## loss of one H atom from adsorbed CH3OH to the Mo(110) surface, leaving CH2OH* and H*, at an oxygen precoverage of 8.0 atoms per nm², in-plane cell area 1.12 nm²
optB88-vdW//rev-vdW-DF2 results
remark: the same calculation in rev-vdW-DF2 missed its lab check on clean surfaces' barriers
E_TS − E_IS, with the adsorbed reactant as initial state: 1.26 eV
reverse activation barrier from the separately adsorbed products: 1.11 eV
E_TS(covered) − E_TS(clean), both relative to the gas phase: 0.37 eV

## reaction Ti(C6H6)2* → Ti(cyclo[CCHCHCHCHCH])(C6H6)* + H* on Si-terminated C54-TiSi2(111) precovered with 8.8 Cl per nm², in-plane cell area 1.82 nm²
RPBE//rev-vdW-DF2 results
remark: the surface itself rearranges; an adsorbed state may be short-lived; the layer has a lower arrangement that the search missed; the barrier may be far too high, as the path may not begin at the reactant's lowest pose; the layer rearranges into a higher form than its reference, and a lower one may exist; may include a further rebuilding of the surface; only an estimate, as no saddle converged
E_TS − E_IS, with the adsorbed reactant as initial state: 1.84 eV

## HCOOH(a) → HCO(a) + OH(a) on Ru(0001) precovered with 5.9 × 10¹⁴ CO/cm², in-plane cell area 1.02 nm²
optB88-vdW//rev-vdW-DF2 results
remark: the same calculation in rev-vdW-DF2 missed its lab check on clean surfaces' barriers
E_TS − E_IS, with the adsorbed reactant as initial state: 0.43 eV
E_TS(covered) − E_TS(clean), both relative to the gas phase: 0.10 eV

## H loss from SiH2Cl2* to give SiHCl2* and H* on the Si-terminated (10-12) facet of NbSi2 already carrying 13.7 Si adatoms per nm², in-plane cell area 1.53 nm²
RPBE//rev-vdW-DF2 results
remark: the layer has a lower arrangement that the search missed; the surface itself rearranges; the reactant is unbound in this method, so this means little
E_TS − E_IS, with the adsorbed reactant as initial state: 0.78 eV